{"compound": "vapor-phase elimination of atomic Cl from BCl2(NSi2H6) to give BCl(NSi2H6)", "method": "PBE0-D3(BJ)//ωB97X-D3(BJ)", "remark": "not checked against measurements", "0 K bond dissociation energy [eV]": 5.05}
{"compound": "AlNi", "space_group": "Pm-3m, No. 221", "system": "suspended (110)-oriented film, 0.61 nm in thickness,, thickness: 3 atomic layers, top-side adsorbate: ordered F at 8.6 atoms/nm², temperature: 300 K, transport direction: [1-10]", "method": "r2SCAN", "remark": "not checked against measurements", "conductance per unit width in the ballistic limit [G₀/nm]": 6.97, "area-normalized ballistic conductance [×10¹⁵ S/m²]": 0.890, "Sharvin conductance per unit area relative to the bulk value": 0.865, "bulk-normalized conductivity (CRTA, same τ as bulk)": 0.689, "ballistic conductance normalised by that of the bare film for the same transport direction": 1.04}
{"compound": "bare RuAl(110)", "system": "surface Ru atom (bonded to 6 Al and 4 Ru, and to Hf and I of the adsorbate; 0.1 Å above the adsorbate-free surface's top heavy atom; one of 2 alike) beside intact adsorbed HfI4, coverage 1.00 per nm²", "method": "r2SCAN ΔSCF on r2SCAN+rVV10 geometries", "remark": "its lab check passed, but had no case like this; partly dissociated, with a bond stretched by over 18%; its calibration, in a metal, may not carry over", "E_B(Ru 3d5/2) (E_F = 0, calibrated to one experimental line) [eV]": 279.02}
{"compound": "AlHCl2(a) → AlHCl(a) + Cl(a) on the Cu(111) facet", "method": "r2SCAN+rVV10//rev-vdW-DF2", "remark": "this method puts whole depositions too far uphill", "reaction energy with each species adsorbed separately [eV]": 0.19}
{"compound": "the reaction W((CH3)3CN)2(N(CH3)2)2(g) + 5 SiH2I2(g) → WSi2(s) + 2 CH3C(CH2)CH3(g) + 2 CH3NCH2(g) + 3 SiI2(g) + 2 H2(g) + 2 NH3(g) + 4 HI(g)", "method": "r2SCAN+rVV10//rev-vdW-DF2", "remark": "this method missed its lab check, putting depositions too far uphill", "electronic contribution to the reaction energy [eV]": 9.00, "Gibbs free energy of reaction at 200 °C and 1 bar partial pressure of each gas [eV]": 2.32, "Gibbs free energy of reaction at 300 °C and 1 bar partial pressure of each gas [eV]": 1.04, "Gibbs free energy of reaction at 400 °C and 1 bar partial pressure of each gas [eV]": -0.24}
{"compound": "α-GaN", "system": "Si replacing N (Si_N), M_tot = 1 μ_B at q = +4, M_tot = 0 μ_B at q = +3, metastable state at q = +4", "method": "DD-r2SCAN", "remark": "it has rearranged away from the named sites; one charge is never the lowest (negative U); the same atoms are lower as another defect; an unsure charge correction; such values missed their lab check", "0 K emission peak width (FWHM) for capture of a CBM electron by the +4 charge state [eV]": 0.39}
{"compound": "diamond cubic Si", "space_group": "Fd-3m", "system": "Zn on Si's site next to Zn on Si's site, charge -1, spin 1/2, about C2h symmetry, nucleus: Si with 3 Si at 2.33 to 2.36 Å and 1 Zn at 2.38 Å, with the most spin, mean of 4 alike", "method": "PBEsol on HSE06 geometries", "remark": "probably depends on the cell's size", "N↑ − N↓ in the atom's Voronoi cell [electrons]": 0.070}
{"compound": "β-MoSi2", "space_group": "P6222, No. 180", "system": "Se replacing Si (Se_Si), under the most favourable growth conditions for the dopant, Δμ_Se = -0.94 eV and Δμ_Si = -0.49 eV relative to the elemental phases", "method": "r2SCAN with HSE06 band edges", "remark": "an unsure finite-size correction; the defect may not keep this charge in a larger cell; not checked against measurements", "E_f(q = -2, E_F = E_VBM) [eV]": 5.31}
{"compound": "an adlayer of atomic Mo on Mo/N-terminated β-Mo2N(001)", "system": "1.08 nm² cell", "method": "RPBE//rev-vdW-DF2", "remark": "not checked against measurements; the surface itself rearranges; lies above a mixture of thinner and denser layers in rev-vdW-DF2", "average formation energy per adsorbate at a coverage of 7.4 nm⁻², relative to bulk Mo [eV]": 1.03}
{"compound": "aqueous half-reaction [Cu(OH)2(H2O)3] + e⁻ ⇌ [Cu(OH)2]⁻ + 3 H2O", "method": "LC-ωPBE-D3(BJ)/SMD//B3LYP-D4 with no outer waters and a literature proton hydration energy", "remark": "the same calculation in ωB97M-V/SMD missed its lab check; the method's mean absolute error on like measurements is 0.44 V", "standard potential E° vs. SHE [V]": 0.60}
{"compound": "Si-N cleavage reaction in silicon nitride wet etching by aqueous HF2⁻ (model cluster Si(NHSiH3)(OH)2-NHSiH3)", "system": "extra explicit waters: 3, etchant: 1 M, mechanism: associative", "method": "ωB97M-V/SMD//B3LYP-D4", "remark": "this method missed its lab check; ωB97M-V's Si-N barriers are far below those from measured etch rates", "Gibbs free energy of activation ΔG‡ at 25 °C for the greatest climb from the reactants or any previously reached minimum [kJ/mol]": 54.4, "log₁₀(k_TST/s⁻¹) per bond (25 °C, [etchant] = 1 M)": 3.3, "base-10 logarithm of the second-order rate constant per bond in L/(mol·s) from the Eyring equation at 25 °C and infinite dilution": 3.3}
{"compound": "zinc-blende BN", "system": "N vacancy adjacent to a B vacancy (V_N–V_B), charge +1, spin 1/2, about Cs symmetry, nucleus: B with 4 N at 1.52 to 1.59 Å, 1.52 Å from the atom with the most spin", "method": "r2SCAN on HSE06 geometries", "remark": "in a test radical the isotropic part was over 25% off the all-electron value", "a_iso(¹¹B) [MHz]": -20.2, "dipolar hyperfine coupling T of ¹¹B (A∥ = a_iso + 2T) [MHz]": 2.27}